First-principles data

Formula  Symmetry  Method  Formation energy from the elements [eV/atom]
InB7N8  Cm  PBE+D3(BJ)  -0.87
Mn2PCl  R3m  PBE  -0.40